Formula	Symmetry	System	Functional	Remark	Result
TaCr3Ag2S8	P2/m, #10	neutral H interstitial, 28-atom cell, from the pure elements	SOGGA	not the ground state; doubtful: it includes the strain energy of another functional's geometry	formation energy E_f 2.09 eV
CaTi3Bi4	Fmmm	Ta substituting for Ti (site 2 of 2), 1 in 12	r²SCAN	-	DOS within ~0.4 eV of EF 0.424 states/eV per atom
CsPdCl3	Ibam	Au substituting for Pd, 1 in 8	TASK	-	M_tot per cell 1.012 μ_B; maximum atom-resolved spin moment 0.452 μ_B
TaSi2	P3112	Ru substituting for Si, 1 in 18	LDA	-	DOS within ~0.4 eV of EF 0.381 states/eV per atom
NbNiSi2	P4/nmm	-	WC	-	DOS within ~0.2 eV of EF 0.735 states/eV per atom; maximum atom-resolved spin moment 0.025 μ_B
Cu3Ni	R-3m, #166	(11-20) surface, 6.2 Å film	r²SCAN	-	vacuum work function 4.43 eV
Al3NbTi2	Cmmm, #65	neutral Al-on-Nb antisite, 36-atom cell	GGA-PBEsol	-	DOS within ~0.4 eV of EF 0.668 states/eV per atom
Fe9Nb2La	C2/m, #12	Ti incorporated on the Nb sublattice, 1 in 6	GGA-PBEsol	doubtful	cell parameter a 8.365 Å; unit-cell parameter b 4.829 Å; cell parameter along the c axis 8.319 Å; mean dopant-site bond length (CN = 16) 2.843 Å; change in average atomic volume -0.165 %
H3CdSI3	P1, #1	-	r2SCAN+D3(BJ)	-	E_f -0.48 eV/atom
Al5CoNb	P4/mmm, #123	neutral Al vacancy (12-fold site), 28-atom cell, from the pure elements	GGA-PBEsol	-	formation energy E_f 1.01 eV
Zn3Cd2MgTe6	Pm, #6	P incorporated on the Te sublattice (site 3 of 6), 1 in 12	GGA-PBEsol	-	calculated maximum bandgap in the neighbourhood of the Fermi energy 1.085 eV; calculated ε(lowest unoccupied) − ε(highest occupied) 0.000 eV
InSb3STe5	Cm, #8	freestanding sheet, 1 layer	rVV10	-	cleavage energy Ecl 0.43 J/m²
ordered In0.4Ga0.6P0.2As0.8	Cm, #8	-	TASK	-	calculated maximum bandgap in the neighbourhood of the Fermi energy 1.166 eV; calculated ε(lowest unoccupied) − ε(highest occupied) 1.166 eV
ordered Ba1.5Ca0.5SnSb2	C2, #5	-	GGA-PBEsol	-	cell volume per atom 33.3 Å³ per atom
Bi2Sr2O2Te3	C2/m, #12	(010) surface, 8.5 Å film	WC	doubtful: it includes the strain energy of another functional's geometry	surface energy γ 0.57 J/m²
Mg4Ca3	P63/m, #176	-	MEAM (force field)	-	cell volume per atom 29.8 Å³ per atom
ordered Cd0.4Zn0.6S0.4Se0.6	R3m, #160	-	GGA-PBEsol	-	E_f -0.65 eV/atom
ordered Mg0.25Zn0.75Te	-	thin film exposing the (11-20) face, about 11 Å thick	optPBE-vdW	-	calculated energy band gap 1.99 eV
ordered Hf0.5Zr0.5TaGe	I4mm, #107	Nb incorporated on the Ta sublattice, 1 in 10	GGA-PBEsol	-	substitution energy E_sub -0.17 eV
TiBaN2	P4/nmm, #129	-	MACE-MPA-0 (machine-learned potential)	-	cell volume per atom 16.4 Å³ per atom
wurtzite indium antimonide	-	Cd incorporated on the In sublattice, 4.17% Cd	r²SCAN	-	cell parameter a 4.616 Å; cell parameter along the c axis 7.608 Å; mean dopant-site bond length (CN = 4) 2.809 Å; change in average atomic volume -0.334 %
Y6FeSb2	P-62m	Pb substituting for Sb, 1 in 6	HSE06	doubtful: the cells may be in different spin or electronic states, so their differences needn't come from the stated change	DOS within ~0.4 eV of EF 0.501 states/eV per atom; spin polarisation near the Fermi level 1.93 %; M_tot per cell 6.677 μ_B; maximum atom-resolved spin moment 3.242 μ_B
ordered Mg0.25Hg0.25Zn0.5Te0.5Se0.5	C2, #5	-	r²SCAN	-	E_f -0.70 eV/atom
Fr2MoOCl5	I4mm	(100) surface, 14.5 Å film	HSE06	-	EA 4.09 eV